First-principles data

Crystal	Symmetry	System	Theory	Remark	Result
Mg-In-Cu-Ga compound Mg7InCu2Ga2	P1	middle pair	HSE06	-	DOS within ~0.4 eV of EF 0.306 states/eV per atom
Pt-Sn compound Pt3Sn2	Pnma	(110) surface plane, slab thickness = 8.9 Å	r²SCAN	-	mean nearest-neighbour distance 2.642 Å; separation of the film's two opposite outermost atomic planes 7.390 Å; closest atom–atom distance 2.585 Å
β-digallium triselenide	-	cobalt on the gallium site (site 2 of 2), 1/12 substitution	LDA	doubtful: the moment doesn't fit the electron count, so bands are partly filled on this k-mesh	net μ_spin per cell 2.596 Bohr magnetons; largest on-site spin moment 1.962 Bohr magnetons
PtTa2S2Se4	C2/m	-	r2SCAN+D3(BJ)	-	mean layer spacing 6.049 Å
Ca2ZnNAs	P4/mmm	phosphorus on the arsenic site, P doping level: 25%	HSE06	-	DOS within ~0.4 eV of EF 0.056 states/eV per atom
magnesium hafnium antimonide (MgHfSb)	P4/nmm	(001) surface plane, slab thickness = 22.0 Å	PBEsol	-	work function 3.80 eV
cadmium mercury zinc telluride (CdHgZn3Te5)	R3m	-	PBEsol	-	minimum optical phonon frequency ω_min at the Γ point (imaginary modes negative) 19.09 cm⁻¹
Pd-Au compound Pd2Au7	P-31m	-	PBEsol	-	DOS within ~0.4 eV of EF 0.363 states/eV per atom
SiN2	Pa-3	Tl substituting for Si, 1 in 16	HSE06	-	computed largest energy gap near the Fermi level 5.432 eV; computed electronic gap between occupied and empty levels 0.000 eV
manganese zinc gallium carbide (Mn4ZnGaC2)	P-6m2	-	PBEsol	-	formation energy per atom -0.16 eV per atom
rubidium silver oxide (RbAgO2)	C2/c	(100) surface plane, slab thickness = 6.5 Å	r2SCAN+D3(BJ)	-	electron affinity χ 1.62 eV
La-Sc-Pt-Zn compound LaScPt2Zn	I-4m2	-	PET-OMAD-S (machine-learned potential)	-	single-crystal elastic constant C44 11.12 GPa; ν (Hill average) 0.445